[r²SCAN+rVV10] CsSi3P2 in Amm2: theoretical minimum direct band gap = 0.41 eV
[r²SCAN+U] NaLi3MoO5 in P-1, (010) facet (remark: may be polar): E_surf = 0.90 J/m^2
[DFT-r2SCAN] Sc4Se4S in I4/m: atomic volume = 21.6 Å³ per atom
[r²SCAN+U] Ni3Mn3V4O16 in C2: atomic volume = 11.3 Å³ per atom